Calculated properties

Crystal & Space group & Theory & net magnetization [μB/atom] \\
\hline
NiGa$_2$S$_4$ (nickel gallium sulfide) & P$\bar{3}$m1 & r2SCAN+rVV10 & 0.0 \\